First-principles data

crystal & method & remark & reaction enthalpy at 298 K [eV] \\
\hline
reaction Rh(CH2CHCHCH2)Cp(g) + 18 H2O(g) → Rh(s) + 9 CO2(g) + 47/2 H2(g) & ωB97M-V with measured sublimation enthalpies & this method missed its lab check & 5.92 \\
reaction Ir(C2H4)2Cp(g) + 5/4 CH3OH(g) → Ir(s) + 9/2 C2H4(g) + 5/4 CO(g) & ωB97M(2) with measured sublimation enthalpies & the same calculation in ωB97M-V missed its lab check & 2.09 \\